- MgClF in P4/nmm: r2SCAN meta-GGA ρ_calc 2.83 g/cc, decomposition energy (negative if stable) 180 meV atom⁻¹, cohesion energy 4.11 eV/atom
- La3SbO3F3 in R-3m: r²SCAN+D4 ρ_calc 6.03 g/cc, decomposition energy (negative if stable) 78 meV atom⁻¹
- AsS3 in C2: r²SCAN+D4 ρ_calc 2.69 g/cc, decomposition energy (negative if stable) 28 meV atom⁻¹
- silver bismuth telluride (AgBiTe2) in P6_3mc: r²SCAN+rVV10 ρ_calc 7.33 g/cc, decomposition energy (negative if stable) 28 meV atom⁻¹, cohesion energy 2.85 eV/atom; vs experimental value: AgBiTe2 (room-temperature phase, hexagonal): density 8.3 g/cm³ (298 K, not thermodynamically stable, X-ray)
- beryllium manganese aluminum oxide (BeMnAlO4) in Imma: r²SCAN+U ρ_calc 4.21 g/cc, decomposition energy (negative if stable) 126 meV atom⁻¹
- Nb5W2Re2Sn in R-3m: r2SCAN meta-GGA ρ_calc 12.85 g/cc, cohesion energy 6.80 eV/atom, density of states at the Fermi level 0.42 per eV per atom
- Na-Tl-Pb compound NaTl2Pb in Fm-3m: r2SCAN meta-GGA ρ_calc 9.10 g/cc, decomposition energy (negative if stable) 25 meV atom⁻¹, cohesion energy 2.13 eV/atom, density of states at the Fermi level 0.54 per eV per atom
- hafnium iron ruthenium germanide (HfFeRu4Ge2) in P4/mmm: r²SCAN+rVV10 ρ_calc 11.63 g/cc, decomposition energy (negative if stable) 8 meV atom⁻¹, cohesion energy 6.28 eV/atom, density of states at the Fermi level 0.19 per eV per atom
- manganese iron cobalt germanide (MnFeCoGe2) in Pmma: r2SCAN meta-GGA ρ_calc 7.55 g/cc, decomposition energy (negative if stable) 93 meV atom⁻¹, cohesion energy 4.15 eV/atom, density of states at the Fermi level 0.54 per eV per atom
- Eu2BS3Br in Cc: r²SCAN+rVV10 ρ_calc 4.86 g/cc, decomposition energy (negative if stable) 98 meV atom⁻¹, cohesion energy 4.78 eV/atom
- titanium hydride (Ti4H5) in R-3m: r2SCAN meta-GGA ρ_calc 4.28 g/cc, cohesion energy 3.78 eV/atom, density of states at the Fermi level 0.57 per eV per atom
- Na-Sr-Bi compound NaSrBi in P-62m: DFT (PBE) ρ_calc 5.18 g/cc, decomposition energy (negative if stable) -73 meV atom⁻¹, cohesion energy 2.49 eV/atom